a V_O–2H complex near the a-SiO₂/β-Ga₂O₃(2̄01) interface (interface 1, 1.0 Å deep in β-Ga₂O₃) was studied in r2SCAN (remark: one site in one model; the passivant doesn't stay bonded at the defect; includes a wider rearrangement of the stack; not checked against measurements), where its binding energy (positive if bound) relative to 2 separate atoms of interstitial H 5.9 Å into the amorphous SiO2 (Fermi level at the VBM of β-Ga2O3) equals -0.16 eV.